DFT results

Formula & Method & Remark & log₁₀ of the upper-bound high-pressure-limit rate coefficient in s⁻¹ at 200 °C & log₁₀ of the upper-bound high-pressure-limit rate coefficient in s⁻¹ at 300 °C & log₁₀ of the upper-bound high-pressure-limit rate coefficient in s⁻¹ at 400 °C \\
\hline
gas-phase reaction SrF2 → SrF + F & a collision-limit estimate on CCSD(T)//PBE0-D3(BJ) & not checked against measurements & -46.6 & -35.7 & -28.0 \\